Relaxed structures from a DFT study of the etch step *AlF2 + HCl(g) → *AlF2-Cl + H (on 1 O) (HCl splitting its H-Cl bond) on fluorinated α-Al2O3(0001), with 5.1 terminal F and 5.1 bridging F per nm²

They can include metastable forms, forms that only their symmetry keeps from distorting, and reference structures, such as a clean host or a free molecule. Many lattices were held, and may come from another functional. Learned potentials proposed many of the starting structures, and made any amorphous part.

A slab (56 Al, 1 Cl, 28 F, 1 H and 70 O atoms), relaxed in r2SCAN+rVV10 with the first 42 atoms held:
156
Lattice="12.5758 0 0 -6.2879 10.891 0 0 0 25" pbc="T T F"
F 8.126 1.446 6.001
F 3.639 3.002 6.001
F -0.848 4.56 6
F 7.23 6.113 6.001
F 2.74 7.672 6
F -1.755 9.225 6
F 6.331 10.783 6
Al 0.031 0.167 7.603
Al 8.114 1.724 7.604
Al 3.624 3.28 7.603
Al -0.867 4.836 7.604
Al 7.217 6.391 7.604
Al 2.726 7.947 7.604
Al -1.766 9.503 7.603
F 8.436 0.029 8.319
F 3.944 1.584 8.319
F -0.547 3.14 8.318
F 7.538 4.697 8.318
F 3.046 6.253 8.318
F -1.445 7.808 8.318
F 6.639 9.364 8.318
O 11.106 0.622 8.385
O 1.325 1.072 8.357
O 6.614 2.178 8.385
O 9.409 2.628 8.357
O 2.123 3.734 8.385
O 4.918 4.184 8.357
O -2.368 5.29 8.385
O 0.427 5.74 8.357
O 5.716 6.846 8.385
O -4.065 7.295 8.357
O 1.225 8.402 8.385
O 4.02 8.852 8.357
O -3.267 9.957 8.384
O -0.472 10.407 8.357
Al 5.508 1.033 9.221
Al 1.017 2.589 9.221
Al 9.102 4.145 9.221
Al 4.61 5.701 9.221
Al 0.118 7.257 9.221
Al -4.372 8.813 9.221
Al 3.712 10.369 9.221
Al 2.664 0.471 9.539
Al 10.747 2.028 9.54
Al 6.256 3.583 9.541
Al 1.762 5.137 9.542
Al -2.727 6.693 9.539
Al 5.358 8.249 9.537
Al 0.865 9.805 9.541
O 4.291 0.112 10.465
O 6.813 0.527 10.49
O 9.611 0.899 10.467
O -0.202 1.667 10.467
O 2.322 2.082 10.487
O 5.121 2.455 10.468
O 7.884 3.219 10.466
O 10.407 3.633 10.487
O 0.625 4.009 10.469
O 3.391 4.778 10.467
O 5.913 5.195 10.483
O 8.714 5.565 10.461
O -1.099 6.336 10.465
O 1.423 6.748 10.486
O 4.22 7.123 10.465
O 6.981 7.895 10.456
O -3.066 8.309 10.48
O -0.27 8.679 10.467
O 2.493 9.447 10.466
O 5.014 9.862 10.488
O -4.761 10.237 10.463
Al 0.016 0.011 11.29
Al 8.102 1.567 11.294
Al 3.609 3.122 11.295
Al -0.889 4.679 11.301
Al 7.204 6.238 11.29
Al 2.708 7.787 11.289
Al -1.782 9.344 11.294
Al 5.378 1.033 11.816
Al 0.884 2.589 11.816
Al 8.97 4.145 11.82
Al 4.483 5.695 11.815
Al -0.022 7.25 11.82
Al -4.502 8.813 11.808
Al 3.582 10.366 11.812
O 11.153 0.514 12.629
O 1.103 0.931 12.647
O 3.867 1.697 12.65
O 6.664 2.074 12.635
O 2.173 3.625 12.626
O 4.697 4.039 12.649
O 7.448 4.804 12.625
O -2.305 5.174 12.612
O 0.207 5.594 12.648
O 2.968 6.362 12.645
O 5.766 6.737 12.621
O 8.283 7.167 12.616
O 1.273 8.293 12.622
O 3.797 8.709 12.649
O 6.56 9.479 12.639
O -3.217 9.854 12.62
O -0.693 10.265 12.645
O 8.359 0.14 12.651
O 9.187 2.485 12.656
O -0.625 3.249 12.66
O -1.532 7.916 12.652
Al 2.732 0.568 13.576
Al 10.815 2.131 13.581
Al 6.336 3.691 13.583
Al 1.828 5.234 13.572
Al -2.686 6.776 13.595
Al 5.436 8.339 13.56
Al 0.927 9.904 13.567
Al 12.471 0.005 13.875
Al 7.966 1.573 13.886
Al 3.482 3.118 13.884
Al -1.028 4.674 13.898
Al 7.093 6.226 13.88
Al 2.579 7.774 13.874
Al -1.916 9.335 13.881
F 8.676 5.721 14.639
O 6.871 0.418 14.733
O 2.37 1.977 14.733
O 5.968 5.094 14.726
O 1.474 6.642 14.729
O 6.765 7.746 14.748
O -3.02 8.209 14.734
O 5.08 9.746 14.728
F 9.54 0.993 14.793
O -0.428 1.511 14.764
F 5.044 2.566 14.807
O 7.676 3.082 14.785
O 10.451 3.529 14.763
F 0.552 4.12 14.804
O 3.172 4.634 14.755
O -1.312 6.194 14.758
F 4.145 7.239 14.794
F -0.34 8.798 14.79
O 2.266 9.286 14.76
F -4.834 10.348 14.786
O -2.214 10.857 14.755
Al 3.57 10.194 15.446
Al 5.365 0.871 15.505
Al 0.866 2.429 15.505
Al 4.467 5.546 15.5
Al -0.027 7.104 15.504
Al -4.521 8.644 15.513
Al 8.976 3.887 15.675
F 8.786 4.95 16.928
F 5.379 1.123 17.117
F 0.815 2.674 17.117
F 4.426 5.819 17.107
F -0.024 7.399 17.108
F -4.567 8.974 17.11
F 3.549 10.522 17.073
H 9.527 1.15 17.427
Cl 9.238 2.419 17.654

A slab (56 Al, 1 Cl, 28 F, 1 H and 70 O atoms), relaxed in r2SCAN+rVV10 with the first 42 atoms held:
156
Lattice="12.5758 0 0 -6.2879 10.891 0 0 0 25" pbc="T T F"
F 8.126 1.446 6.001
F 3.639 3.002 6.001
F -0.848 4.56 6
F 7.23 6.113 6.001
F 2.74 7.672 6
F -1.755 9.225 6
F 6.331 10.783 6
Al 0.031 0.167 7.603
Al 8.114 1.724 7.604
Al 3.624 3.28 7.603
Al -0.867 4.836 7.604
Al 7.217 6.391 7.604
Al 2.726 7.947 7.604
Al -1.766 9.503 7.603
F 8.436 0.029 8.319
F 3.944 1.584 8.319
F -0.547 3.14 8.318
F 7.538 4.697 8.318
F 3.046 6.253 8.318
F -1.445 7.808 8.318
F 6.639 9.364 8.318
O 11.106 0.622 8.385
O 1.325 1.072 8.357
O 6.614 2.178 8.385
O 9.409 2.628 8.357
O 2.123 3.734 8.385
O 4.918 4.184 8.357
O -2.368 5.29 8.385
O 0.427 5.74 8.357
O 5.716 6.846 8.385
O -4.065 7.295 8.357
O 1.225 8.402 8.385
O 4.02 8.852 8.357
O -3.267 9.957 8.384
O -0.472 10.407 8.357
Al 5.508 1.033 9.221
Al 1.017 2.589 9.221
Al 9.102 4.145 9.221
Al 4.61 5.701 9.221
Al 0.118 7.257 9.221
Al -4.372 8.813 9.221
Al 3.712 10.369 9.221
Al 2.662 0.47 9.539
Al 10.746 2.026 9.541
Al 6.256 3.581 9.542
Al 1.766 5.14 9.535
Al -2.729 6.692 9.542
Al 5.358 8.25 9.54
Al 0.866 9.808 9.54
O 4.288 0.11 10.464
O 6.811 0.526 10.488
O 9.61 0.904 10.471
O -0.2 1.665 10.461
O 2.32 2.08 10.484
O 5.117 2.453 10.463
O 7.883 3.223 10.474
O 10.403 3.637 10.49
O 0.631 4.011 10.457
O 3.389 4.782 10.459
O 5.914 5.191 10.486
O 8.712 5.567 10.472
O -1.101 6.334 10.466
O 1.422 6.752 10.485
O 4.219 7.124 10.462
O 6.989 7.888 10.469
O -3.069 8.302 10.491
O -0.271 8.679 10.463
O 2.492 9.451 10.462
O 5.017 9.86 10.483
O -4.76 10.231 10.464
Al 0.017 0.006 11.29
Al 8.096 1.566 11.312
Al 3.604 3.124 11.287
Al -0.877 4.673 11.281
Al 7.196 6.23 11.298
Al 2.709 7.795 11.292
Al -1.781 9.348 11.294
Al 5.375 1.032 11.814
Al 0.888 2.581 11.809
Al 8.967 4.146 11.836
Al 4.472 5.706 11.811
Al -0.006 7.26 11.81
Al -4.503 8.804 11.82
Al 3.575 10.37 11.814
O 11.161 0.51 12.614
O 1.106 0.922 12.639
O 3.861 1.694 12.643
O 6.663 2.078 12.619
O -0.624 3.254 12.624
O 2.168 3.626 12.616
O 4.679 4.038 12.622
O -2.325 5.184 12.644
O 0.206 5.601 12.637
O 2.962 6.369 12.64
O 5.769 6.744 12.609
O -1.515 7.926 12.642
O 1.273 8.305 12.62
O 3.792 8.714 12.636
O 6.56 9.47 12.645
O -3.216 9.845 12.626
O -0.695 10.269 12.645
O 8.362 0.159 12.651
O 9.18 2.503 12.683
O 7.457 4.814 12.658
O 8.297 7.14 12.668
Al 10.834 2.102 13.55
Al 6.283 3.689 13.526
Al 2.73 0.565 13.572
Al 1.836 5.241 13.575
Al -2.637 6.801 13.562
Al 5.408 8.346 13.575
Al 0.939 9.927 13.57
Al 7.97 1.612 13.928
Al 3.462 3.115 13.881
Al -0.989 4.699 13.864
Al 7.062 6.236 13.892
Al 2.574 7.795 13.883
Al -1.908 9.34 13.888
Al 6.181 10.879 13.882
O 6.858 0.432 14.726
O -0.408 1.5 14.749
O 2.361 1.969 14.726
O -2.011 3.5 14.691
O 3.165 4.632 14.748
O 5.896 5.101 14.676
O 1.466 6.652 14.722
O -3.021 8.186 14.723
O 5.051 9.762 14.72
F 9.534 1.034 14.802
F 4.989 2.564 14.798
O 7.514 3.087 14.803
F 0.578 4.134 14.77
O -1.322 6.197 14.752
F 4.148 7.25 14.759
O 6.745 7.758 14.753
F -0.351 8.797 14.8
O 2.268 9.313 14.752
F -4.833 10.334 14.795
O -2.223 10.852 14.76
F 8.416 5.642 15.043
Al 5.354 0.883 15.503
Al 0.866 2.434 15.496
Al 4.433 5.549 15.543
Al -0.03 7.105 15.512
Al -4.522 8.639 15.506
Al 3.557 10.225 15.509
H 10.41 3.435 15.663
Al 7.859 4.2 16.113
F 5.365 1.165 17.108
F 0.788 2.754 17.092
F 6.643 4.712 17.104
F 4.17 5.979 17.091
F -0.061 7.357 17.12
F -4.503 8.913 17.111
F 3.546 10.5 17.114
Cl 9.47 3.627 17.368

A slab (56 Al, 1 Cl, 28 F, 1 H and 70 O atoms), relaxed in r2SCAN+rVV10 with the first 42 atoms held:
156
Lattice="12.5758 0 0 -6.2879 10.891 0 0 0 25" pbc="T T F"
F 8.126 1.446 6.001
F 3.639 3.002 6.001
F -0.848 4.56 6
F 7.23 6.113 6.001
F 2.74 7.672 6
F -1.755 9.225 6
F 6.331 10.783 6
Al 0.031 0.167 7.603
Al 8.114 1.724 7.604
Al 3.624 3.28 7.603
Al -0.867 4.836 7.604
Al 7.217 6.391 7.604
Al 2.726 7.947 7.604
Al -1.766 9.503 7.603
F 8.436 0.029 8.319
F 3.944 1.584 8.319
F -0.547 3.14 8.318
F 7.538 4.697 8.318
F 3.046 6.253 8.318
F -1.445 7.808 8.318
F 6.639 9.364 8.318
O 11.106 0.622 8.385
O 1.325 1.072 8.357
O 6.614 2.178 8.385
O 9.409 2.628 8.357
O 2.123 3.734 8.385
O 4.918 4.184 8.357
O -2.368 5.29 8.385
O 0.427 5.74 8.357
O 5.716 6.846 8.385
O -4.065 7.295 8.357
O 1.225 8.402 8.385
O 4.02 8.852 8.357
O -3.267 9.957 8.384
O -0.472 10.407 8.357
Al 5.508 1.033 9.221
Al 1.017 2.589 9.221
Al 9.102 4.145 9.221
Al 4.61 5.701 9.221
Al 0.118 7.257 9.221
Al -4.372 8.813 9.221
Al 3.712 10.369 9.221
Al 2.664 0.471 9.539
Al 10.747 2.027 9.54
Al 6.256 3.582 9.541
Al 1.762 5.137 9.543
Al -2.726 6.694 9.54
Al 5.357 8.249 9.538
Al 0.865 9.805 9.541
O 4.291 0.111 10.467
O 6.812 0.526 10.488
O 9.612 0.899 10.463
O -0.201 1.667 10.466
O 2.322 2.081 10.487
O 5.119 2.454 10.467
O 7.884 3.22 10.464
O 10.406 3.635 10.488
O 0.624 4.009 10.469
O 3.39 4.778 10.466
O 5.912 5.194 10.482
O 8.714 5.565 10.46
O -1.1 6.334 10.466
O 1.422 6.748 10.486
O 4.219 7.122 10.463
O 6.983 7.894 10.457
O -3.066 8.309 10.484
O -0.271 8.678 10.467
O 2.493 9.447 10.464
O 5.016 9.861 10.485
O -4.759 10.236 10.464
Al 0.016 0.01 11.291
Al 8.102 1.564 11.292
Al 3.606 3.122 11.292
Al -0.888 4.678 11.305
Al 7.203 6.237 11.286
Al 2.707 7.789 11.291
Al -1.781 9.344 11.298
Al 5.378 1.032 11.815
Al 0.88 2.587 11.817
Al 8.97 4.143 11.817
Al 4.478 5.699 11.813
Al -0.021 7.25 11.82
Al -4.499 8.813 11.811
Al 3.584 10.365 11.813
O 8.36 0.145 12.64
O 11.157 0.516 12.621
O 1.104 0.931 12.646
O 6.663 2.075 12.629
O 2.169 3.625 12.625
O 4.692 4.04 12.644
O 7.448 4.811 12.619
O -2.313 5.173 12.621
O 0.203 5.592 12.649
O 2.966 6.362 12.647
O 5.763 6.741 12.618
O 8.286 7.163 12.625
O 1.272 8.293 12.62
O 3.797 8.706 12.641
O 6.564 9.478 12.636
O -3.213 9.856 12.63
O 3.868 1.694 12.654
O 9.187 2.486 12.653
O -0.629 3.248 12.663
O -1.531 7.917 12.653
O -0.693 10.267 12.651
Al 2.727 0.568 13.579
Al 10.812 2.12 13.588
Al 6.331 3.696 13.561
Al 1.824 5.237 13.573
Al -2.68 6.778 13.594
Al 5.431 8.347 13.56
Al 0.941 9.907 13.562
Al 12.466 0.003 13.875
Al 7.981 1.578 13.883
Al 3.473 3.121 13.88
Al -1.033 4.664 13.905
Al 7.083 6.231 13.874
Al 2.578 7.781 13.88
Al -1.911 9.335 13.889
O 6.878 0.424 14.719
O 2.372 1.976 14.734
O 5.961 5.094 14.716
F 8.652 5.697 14.675
O 1.469 6.644 14.727
O 6.764 7.745 14.749
O -3.022 8.205 14.735
O 2.271 9.299 14.748
O 5.074 9.748 14.71
F 9.547 0.985 14.788
O -0.422 1.511 14.761
F 5.034 2.571 14.807
O 7.662 3.102 14.759
O 10.441 3.514 14.766
F 0.547 4.117 14.81
O 3.166 4.634 14.755
O -1.316 6.191 14.757
F 4.14 7.236 14.802
F -0.344 8.798 14.795
F -4.829 10.349 14.784
O -2.21 10.857 14.779
Al 5.379 0.89 15.472
Al 0.867 2.423 15.509
Al 4.463 5.546 15.498
Al -0.031 7.102 15.506
Al -4.524 8.647 15.512
Al 3.578 10.182 15.499
Al 8.955 3.94 15.628
F 9.057 4.889 16.968
F 5.588 1.239 17.075
F 0.844 2.66 17.122
F 4.458 5.768 17.113
F -0.029 7.405 17.109
F -4.549 8.975 17.109
F 3.628 10.312 17.123
H 7.303 1.817 17.416
Cl 8.564 2.117 17.561

A slab (56 Al, 1 Cl, 28 F, 1 H and 70 O atoms), relaxed in r2SCAN+rVV10 with the first 42 atoms held:
156
Lattice="12.5758 0 0 -6.2879 10.891 0 0 0 25" pbc="T T F"
F 8.126 1.446 6.001
F 3.639 3.002 6.001
F -0.848 4.56 6
F 7.23 6.113 6.001
F 2.74 7.672 6
F -1.755 9.225 6
F 6.331 10.783 6
Al 0.031 0.167 7.603
Al 8.114 1.724 7.604
Al 3.624 3.28 7.603
Al -0.867 4.836 7.604
Al 7.217 6.391 7.604
Al 2.726 7.947 7.604
Al -1.766 9.503 7.603
F 8.436 0.029 8.319
F 3.944 1.584 8.319
F -0.547 3.14 8.318
F 7.538 4.697 8.318
F 3.046 6.253 8.318
F -1.445 7.808 8.318
F 6.639 9.364 8.318
O 11.106 0.622 8.385
O 1.325 1.072 8.357
O 6.614 2.178 8.385
O 9.409 2.628 8.357
O 2.123 3.734 8.385
O 4.918 4.184 8.357
O -2.368 5.29 8.385
O 0.427 5.74 8.357
O 5.716 6.846 8.385
O -4.065 7.295 8.357
O 1.225 8.402 8.385
O 4.02 8.852 8.357
O -3.267 9.957 8.384
O -0.472 10.407 8.357
Al 5.508 1.033 9.221
Al 1.017 2.589 9.221
Al 9.102 4.145 9.221
Al 4.61 5.701 9.221
Al 0.118 7.257 9.221
Al -4.372 8.813 9.221
Al 3.712 10.369 9.221
Al 2.664 0.471 9.54
Al 10.746 2.026 9.539
Al 6.256 3.582 9.543
Al 1.764 5.138 9.541
Al -2.728 6.694 9.539
Al 5.358 8.249 9.538
Al 0.865 9.806 9.542
O 4.29 0.113 10.467
O 6.812 0.527 10.49
O 9.609 0.899 10.464
O -0.201 1.668 10.465
O 2.322 2.082 10.489
O 5.12 2.454 10.47
O 7.884 3.219 10.466
O 10.407 3.633 10.485
O 0.627 4.01 10.467
O 3.391 4.776 10.467
O 5.914 5.193 10.485
O 8.712 5.565 10.46
O -1.098 6.337 10.461
O 1.424 6.748 10.485
O 4.221 7.121 10.463
O 6.983 7.894 10.457
O -3.066 8.309 10.482
O -0.271 8.679 10.466
O 2.493 9.446 10.464
O 5.015 9.861 10.484
O -4.762 10.237 10.464
Al 0.013 0.01 11.288
Al 8.101 1.565 11.298
Al 3.609 3.122 11.297
Al -0.888 4.68 11.293
Al 7.203 6.238 11.292
Al 2.71 7.787 11.289
Al -1.782 9.345 11.296
Al 5.377 1.033 11.821
Al 0.884 2.588 11.814
Al 8.97 4.145 11.818
Al 4.485 5.694 11.816
Al -0.019 7.253 11.817
Al -4.503 8.813 11.81
Al 3.58 10.364 11.813
O 8.358 0.141 12.647
O 11.153 0.517 12.616
O 6.666 2.072 12.638
O 2.171 3.623 12.631
O 7.453 4.802 12.633
O -2.305 5.182 12.603
O 0.209 5.596 12.645
O 2.971 6.362 12.643
O 5.769 6.736 12.621
O 8.285 7.164 12.621
O 1.273 8.292 12.619
O 3.798 8.705 12.641
O 6.559 9.478 12.638
O -3.218 9.854 12.623
O -0.694 10.265 12.649
O 1.103 0.934 12.651
O 3.862 1.696 12.659
O 9.188 2.486 12.653
O -0.625 3.252 12.655
O 4.698 4.037 12.65
O -1.53 7.918 12.651
Al 2.725 0.566 13.583
Al 10.804 2.133 13.573
Al 6.341 3.684 13.589
Al 1.835 5.239 13.568
Al -2.681 6.782 13.588
Al 5.431 8.341 13.565
Al 0.933 9.904 13.569
Al 12.455 0 13.87
Al 7.975 1.561 13.895
Al 3.484 3.12 13.887
Al -1.024 4.683 13.879
Al 7.092 6.225 13.883
Al 2.582 7.781 13.875
Al -1.915 9.338 13.884
O 6.865 0.415 14.732
O -0.441 1.513 14.745
O 10.45 3.552 14.744
O 5.971 5.089 14.725
F 8.688 5.708 14.656
O 1.476 6.642 14.725
O -3.023 8.209 14.734
O 2.266 9.293 14.748
O 5.068 9.748 14.716
F 9.54 0.984 14.797
O 2.366 1.985 14.757
F 5.045 2.568 14.805
O 7.687 3.068 14.79
F 0.554 4.126 14.803
O 3.174 4.635 14.758
O -1.311 6.196 14.754
F 4.148 7.236 14.793
O 6.767 7.744 14.75
F -0.346 8.793 14.8
F -4.839 10.354 14.784
O -2.22 10.859 14.759
Al 5.364 0.873 15.505
Al 0.842 2.437 15.473
Al 4.473 5.545 15.505
Al -0.023 7.103 15.502
Al -4.524 8.65 15.512
Al 3.567 10.18 15.5
Al 8.969 3.942 15.641
F 8.52 4.854 16.939
F 5.356 1.15 17.113
F 0.535 2.673 17.079
F 4.426 5.803 17.113
F -0.033 7.345 17.115
F -4.558 8.989 17.107
F 3.573 10.328 17.123
H -1.371 2.485 17.356
Cl 9.924 2.471 17.589

A slab (56 Al, 1 Cl, 28 F, 1 H and 70 O atoms), relaxed in r2SCAN+rVV10 with the first 42 atoms held:
156
Lattice="12.5758 0 0 -6.2879 10.891 0 0 0 25" pbc="T T F"
F 8.126 1.446 6.001
F 3.639 3.002 6.001
F -0.848 4.56 6
F 7.23 6.113 6.001
F 2.74 7.672 6
F -1.755 9.225 6
F 6.331 10.783 6
Al 0.031 0.167 7.603
Al 8.114 1.724 7.604
Al 3.624 3.28 7.603
Al -0.867 4.836 7.604
Al 7.217 6.391 7.604
Al 2.726 7.947 7.604
Al -1.766 9.503 7.603
F 8.436 0.029 8.319
F 3.944 1.584 8.319
F -0.547 3.14 8.318
F 7.538 4.697 8.318
F 3.046 6.253 8.318
F -1.445 7.808 8.318
F 6.639 9.364 8.318
O 11.106 0.622 8.385
O 1.325 1.072 8.357
O 6.614 2.178 8.385
O 9.409 2.628 8.357
O 2.123 3.734 8.385
O 4.918 4.184 8.357
O -2.368 5.29 8.385
O 0.427 5.74 8.357
O 5.716 6.846 8.385
O -4.065 7.295 8.357
O 1.225 8.402 8.385
O 4.02 8.852 8.357
O -3.267 9.957 8.384
O -0.472 10.407 8.357
Al 5.508 1.033 9.221
Al 1.017 2.589 9.221
Al 9.102 4.145 9.221
Al 4.61 5.701 9.221
Al 0.118 7.257 9.221
Al -4.372 8.813 9.221
Al 3.712 10.369 9.221
Al 2.663 0.47 9.54
Al 10.746 2.026 9.541
Al 6.256 3.582 9.542
Al 1.764 5.138 9.541
Al -2.727 6.694 9.539
Al 5.357 8.25 9.54
Al 0.866 9.806 9.541
O 4.29 0.112 10.465
O 6.812 0.526 10.488
O 9.611 0.899 10.466
O -0.202 1.667 10.466
O 2.321 2.082 10.486
O 5.12 2.454 10.466
O 7.884 3.221 10.467
O 10.406 3.635 10.487
O 0.627 4.01 10.466
O 3.391 4.778 10.465
O 5.914 5.193 10.485
O 8.712 5.565 10.462
O -1.1 6.335 10.464
O 1.423 6.748 10.484
O 4.22 7.122 10.463
O 6.983 7.893 10.461
O -3.068 8.306 10.484
O -0.272 8.678 10.463
O 2.493 9.448 10.464
O 5.016 9.862 10.487
O -4.762 10.235 10.465
Al 0.015 0.011 11.294
Al 8.1 1.565 11.299
Al 3.609 3.121 11.292
Al -0.886 4.678 11.294
Al 7.202 6.235 11.29
Al 2.708 7.79 11.289
Al -1.783 9.345 11.293
Al 5.379 1.032 11.816
Al 0.884 2.587 11.815
Al 8.969 4.142 11.817
Al 4.48 5.697 11.814
Al -0.017 7.253 11.814
Al -4.506 8.812 11.813
Al 3.581 10.367 11.816
O 8.358 0.144 12.646
O 11.154 0.519 12.628
O 1.103 0.932 12.647
O 3.867 1.697 12.647
O 6.667 2.071 12.63
O 2.172 3.626 12.624
O 4.697 4.04 12.644
O 7.455 4.807 12.64
O -2.316 5.182 12.616
O 0.204 5.595 12.643
O 2.968 6.363 12.642
O 5.764 6.74 12.62
O 8.285 7.157 12.634
O -1.528 7.919 12.647
O 1.271 8.292 12.613
O 3.798 8.707 12.641
O 6.559 9.479 12.645
O -3.218 9.852 12.621
O -0.694 10.263 12.644
O 9.19 2.485 12.655
O -0.626 3.253 12.654
Al 2.73 0.569 13.572
Al 10.811 2.13 13.585
Al 6.33 3.682 13.58
Al 1.832 5.238 13.569
Al -2.671 6.79 13.578
Al 5.423 8.35 13.573
Al 0.932 9.905 13.567
Al 12.457 0.006 13.884
Al 7.975 1.561 13.895
Al 3.485 3.121 13.88
Al -1.02 4.679 13.882
Al 7.072 6.232 13.878
Al 2.576 7.781 13.875
Al -1.914 9.339 13.884
O 6.859 0.419 14.728
O 2.377 1.979 14.732
O 10.45 3.543 14.742
O 5.965 5.091 14.725
F 8.656 5.695 14.729
O 1.469 6.642 14.722
O -3.026 8.204 14.728
O 2.262 9.297 14.733
O 5.061 9.758 14.727
F 9.533 0.993 14.821
O -0.419 1.525 14.759
F 5.047 2.571 14.793
O 7.673 3.078 14.769
F 0.551 4.127 14.8
O 3.171 4.635 14.753
O -1.32 6.194 14.753
F 4.144 7.237 14.791
O 6.762 7.747 14.752
F -0.35 8.792 14.798
F -4.838 10.353 14.79
O -2.22 10.858 14.753
Al 5.36 0.875 15.507
Al 0.875 2.44 15.487
Al 8.952 4.001 15.539
Al 4.464 5.544 15.507
Al -0.028 7.1 15.505
Al -4.525 8.655 15.51
Al 3.554 10.179 15.514
F 5.338 1.159 17.111
F 0.848 2.734 17.104
F 8.752 4.568 17.055
F 4.433 5.805 17.114
F -0.044 7.349 17.115
F -4.548 8.963 17.109
F 3.47 10.227 17.138
Cl 10.482 2.172 17.939
H -0.875 2.589 17.882
